DFT results

With r2SCAN, we obtain for an O atom (bonded to 3 Ga; 3.17 Å from the defect) at interstitial H (charge -1; as a hydroxyl; nearest metals Ga at 2.4 Å, Zn at 2.4 Å, Zn at 2.5 Å, Ga at 3.0 Å and Ga at 3.4 Å) in amorphous oxide of Ga and Zn in the atomic ratio 2:1 (remark: not checked against measurements; a learned potential made the glass; metals trap two of the electrons; includes a lasting rearrangement of the glass; without the cell's charged background, about 0.2 eV higher per unit of positive charge; with the core hole its sign may differ) an O 1s binding energy shift without final-state effects, relative to the O average in the defect-free film of 0.59 eV and an initial-state O 1s core-level binding energy shift relative to the same atom in the defect-free structure of 0.29 eV.
Calculations on an O atom (bonded to 1 In and 3 Zn; to 4 Zn without the defect; 2.72 Å from the defect) at interstitial H (charge +1; as a hydroxyl; nearest metals Zn at 2.4 Å, Ga at 2.4 Å, In at 2.4 Å, Zn at 2.6 Å and In at 2.7 Å) in amorphous oxide with a metal composition of In:Ga:Zn = 2:1:3 with r2SCAN (remark: not checked against measurements; a learned potential made the glass; includes a lasting rearrangement of the glass; without the cell's charged background, about 0.2 eV higher per unit of positive charge; with the core hole its sign may differ) yield an O 1s binding energy shift without final-state effects, relative to the O average in the defect-free film of -0.41 eV and an initial-state O 1s core-level binding energy shift relative to the same atom in the defect-free structure of -0.20 eV.
With r2SCAN, we obtain for an O atom (bonded to 1 In and 2 Zn; to 1 In and 3 Zn without the defect; 3.01 Å from the defect) at an O vacancy holding one H (charge +1; as H on metal; the missing O was bonded to 1 In and 3 Zn; nearest metals In at 1.8 Å, Zn at 2.1 Å, Zn at 2.2 Å, Zn at 2.2 Å and In at 3.3 Å) in amorphous In-Zn oxide (In:Zn = 1:3) (remark: not checked against measurements; a learned potential made the glass; without the cell's charged background, about 0.2 eV higher per unit of positive charge; with the core hole its sign may differ) an O 1s binding energy shift without final-state effects, relative to the O average in the defect-free film of 0.04 eV and an initial-state O 1s core-level binding energy shift relative to the same atom in the defect-free structure of 0.11 eV.
With r2SCAN, we obtain for an O atom (bonded to 3 Ga; 2.50 Å from the defect) (the higher in shift of 2 such) at an O vacancy holding two H (charge +2; as one H on metal and a hydroxyl; the missing O was bonded to 3 Ga; nearest metals Ga at 1.8 Å, Ga at 2.0 Å, Ga at 2.2 Å, Ga at 3.1 Å and Zn at 3.6 Å) in amorphous Ga-Zn oxide (Ga:Zn = 5:1) (remark: not checked against measurements; a learned potential made the glass; without the cell's charged background, about 0.2 eV higher per unit of positive charge; with the core hole its sign may differ) an O 1s binding energy shift without final-state effects, relative to the O average in the defect-free film of 0.18 eV and an initial-state O 1s core-level binding energy shift relative to the same atom in the defect-free structure of 0.25 eV.
With r2SCAN, we obtain for an O atom (bonded to 1 In, 2 Ga and 1 Zn; 4.00 Å from the defect) at an O vacancy holding two H (charge +2; as one H on metal and a hydroxyl; the missing O was bonded to 2 In and 1 Ga; nearest metals In at 2.0 Å, In at 2.1 Å, Ga at 2.8 Å, Ga at 3.0 Å and Ga at 3.4 Å) in amorphous oxide with a metal composition of In:Ga:Zn = 3:2:1 (remark: not checked against measurements; a learned potential made the glass; without the cell's charged background, about 0.2 eV higher per unit of positive charge; with the core hole its sign may differ) an O 1s binding energy shift without final-state effects, relative to the O average in the defect-free film of 0.68 eV and an initial-state O 1s core-level binding energy shift relative to the same atom in the defect-free structure of 0.22 eV.
With r2SCAN, we obtain for an O atom (bonded to 2 In and 1 Ga; 3.88 Å from the defect) at an O vacancy holding one H (charge -1; as H on metal; the missing O was bonded to 2 In, 1 Ga and 1 Zn; nearest metals In at 1.8 Å, Zn at 1.9 Å, Ga at 2.3 Å, In at 2.6 Å and Zn at 3.0 Å) in amorphous InGaZnO4 (a-InGaZnO4) (remark: not checked against measurements; a learned potential made the glass; it may ionize in a larger cell; metals trap two of the electrons, and in HSE06 such forms are almost never as stable as charge +1; without the cell's charged background, about 0.2 eV higher per unit of positive charge; with the core hole its sign may differ) an O 1s binding energy shift without final-state effects, relative to the O average in the defect-free film of -0.08 eV and an initial-state O 1s core-level binding energy shift relative to the same atom in the defect-free structure of -0.20 eV.
Calculations on an O atom (bonded to 1 In and 2 Ga; 2.58 Å from the defect) at interstitial H (charge -1; as H on metal; nearest metals Ga at 1.7 Å, In at 1.9 Å, In at 2.9 Å, In at 3.2 Å and Ga at 3.6 Å) in amorphous In-Ga oxide (In:Ga = 2:1) with r2SCAN (remark: not checked against measurements; a learned potential made the glass; usually not the lowest form at this charge; without the cell's charged background, about 0.2 eV higher per unit of positive charge; with the core hole its sign may differ) yield an O 1s binding energy shift without final-state effects, relative to the O average in the defect-free film of 0.30 eV and an initial-state O 1s core-level binding energy shift relative to the same atom in the defect-free structure of 0.04 eV.
With r2SCAN, we obtain for an O atom (bonded to 1 In, 1 Ga and 1 Zn; 2.67 Å from the defect) at an O vacancy with one H 3.5 Å away (charge -1; as H on metal; the missing O was bonded to 1 In and 2 Ga; the metals nearest to the vacant site are In at 1.5 Å, Ga at 1.7 Å, In at 2.6 Å, Ga at 2.9 Å and Ga at 3.2 Å) in amorphous oxide with a metal composition of In:Ga:Zn = 1:2:1 (remark: not checked against measurements; a learned potential made the glass; metals trap two of the electrons, and in HSE06 such forms are almost never as stable as charge +1; without the cell's charged background, about 0.2 eV higher per unit of positive charge; with the core hole its sign may differ) an O 1s binding energy shift without final-state effects, relative to the O average in the defect-free film of 0.03 eV and an initial-state O 1s core-level binding energy shift relative to the same atom in the defect-free structure of -0.06 eV.
With r2SCAN, we obtain for an O atom (bonded to 1 In, 1 Ga and 2 Zn; 3.47 Å from the defect) at an O vacancy (charge +2; the missing O was bonded to 1 Ga and 2 Zn; nearest metals Zn at 2.1 Å, Zn at 2.3 Å, Ga at 2.9 Å, Zn at 3.1 Å and Zn at 3.2 Å) in amorphous In-Ga-Zn oxide (In:Ga:Zn = 1:1:4) (remark: not checked against measurements; a learned potential made the glass; without the cell's charged background, about 0.2 eV higher per unit of positive charge; with the core hole its sign may differ) an O 1s binding energy shift without final-state effects, relative to the O average in the defect-free film of 0.01 eV and an initial-state O 1s core-level binding energy shift relative to the same atom in the defect-free structure of -0.28 eV.
With r2SCAN, we obtain for an O atom (bonded to 4 Zn; 3.58 Å from the defect) at an O vacancy with one H 2.6 Å away (charge -1; as H on metal; the missing O was bonded to 4 Zn; the metals nearest to the vacant site are Zn at 1.5 Å, Zn at 1.6 Å, Zn at 1.8 Å, Zn at 2.1 Å and Zn at 3.5 Å) in amorphous Ga-Zn oxide (Ga:Zn = 1:2) (remark: not checked against measurements; a learned potential made the glass; metals trap two of the electrons, and in HSE06 such forms are almost never as stable as charge +1; without the cell's charged background, about 0.2 eV higher per unit of positive charge; with the core hole its sign may differ) an O 1s binding energy shift without final-state effects, relative to the O average in the defect-free film of 0.28 eV and an initial-state O 1s core-level binding energy shift relative to the same atom in the defect-free structure of -0.23 eV.
Calculations on an O atom (bonded to 1 In and 2 Ga; 3.66 Å from the defect) at an O vacancy holding one H (charge +1; as H on metal; the missing O was bonded to 3 Ga; nearest metals Ga at 1.9 Å, Ga at 2.2 Å, Ga at 2.5 Å, Ga at 3.4 Å and Ga at 3.4 Å) in amorphous oxide of In and Ga in the atomic ratio 1:5 with r2SCAN (remark: not checked against measurements; a learned potential made the glass; includes a lasting rearrangement of the glass; without the cell's charged background, about 0.2 eV higher per unit of positive charge; with the core hole its sign may differ) yield an O 1s binding energy shift without final-state effects, relative to the O average in the defect-free film of -0.20 eV and an initial-state O 1s core-level binding energy shift relative to the same atom in the defect-free structure of 0.12 eV.
With r2SCAN, we obtain for an O atom (bonded to 4 In; to 3 In without the defect; 3.06 Å from the defect) at an O vacancy (charge +2; the missing O was bonded to 4 In; nearest metals In at 1.8 Å, In at 2.4 Å, In at 2.9 Å, In at 3.0 Å and Zn at 3.2 Å) in amorphous oxide of In and Zn in the atomic ratio 5:1 (remark: not checked against measurements; a learned potential made the glass; without the cell's charged background, about 0.2 eV higher per unit of positive charge; with the core hole its sign may differ) an O 1s binding energy shift without final-state effects, relative to the O average in the defect-free film of 0.06 eV and an initial-state O 1s core-level binding energy shift relative to the same atom in the defect-free structure of 0.41 eV.
Calculations on an O atom (bonded to 1 In and 3 Zn; 3.11 Å from the defect) at an O vacancy holding one H (charge +1; as H on metal; the missing O was bonded to 4 Zn; nearest metals Zn at 1.8 Å, Zn at 2.1 Å, Zn at 2.7 Å, Zn at 2.8 Å and Ga at 3.5 Å) in amorphous oxide with a metal composition of In:Ga:Zn = 1:3:6 with r2SCAN (remark: not checked against measurements; a learned potential made the glass; without the cell's charged background, about 0.2 eV higher per unit of positive charge; with the core hole its sign may differ) yield an O 1s binding energy shift without final-state effects, relative to the O average in the defect-free film of 0.32 eV and an initial-state O 1s core-level binding energy shift relative to the same atom in the defect-free structure of 0.08 eV.
Calculations on an O atom (bonded to 3 In and 1 Zn; 3.87 Å from the defect) at an O vacancy (charge +2; the missing O was bonded to 4 In and 1 Zn; nearest metals Zn at 2.3 Å, In at 2.4 Å, In at 2.4 Å, In at 2.5 Å and In at 2.8 Å) in amorphous oxide of In and Zn in the atomic ratio 2:1 with r2SCAN (remark: not checked against measurements; a learned potential made the glass; includes a lasting rearrangement of the glass; without the cell's charged background, about 0.2 eV higher per unit of positive charge; with the core hole its sign may differ) yield an O 1s binding energy shift without final-state effects, relative to the O average in the defect-free film of 0.69 eV and an initial-state O 1s core-level binding energy shift relative to the same atom in the defect-free structure of 0.51 eV.